Formula; Space group; Theory; DOS within ~0.4 eV of E_F [states/eV per atom]; Near-E_F spin polarization [%]; Largest local magnetic moment (spin contribution) [μ_B]
FeSnPb2O6; No. 146; rVV10; 0.362; -97.03; 1.619